First-principles data

We ran r²SCAN on the Σ3 (112)[1-10] symmetric tilt grain boundary (coherent twin) in bcc Mo and found that its minimum Mo-Mo distance is 2.69 angstrom. When the (107)[010] symmetric tilt GB in C11b-structure MoSi2 is calculated with r²SCAN, the minimum Mo-Mo distance is 3.12 angstrom, the d_min(Mo-Si) is 2.48 angstrom and the minimum Si-Si distance is 2.25 angstrom. When the MoP (11-24) twin boundary (WC type) is calculated with r²SCAN, the minimum Mo-Mo distance is 2.99 angstrom, the d_min(Mo-P) is 2.35 angstrom and the minimum P-P distance is 2.66 angstrom.